Computed values

formula & space group & method & shear modulus G [GPa] & Young's modulus [GPa] \\
\hline
Rb4SiS4 & P42/nmc & r2SCAN+rVV10 & 8 & 23 \\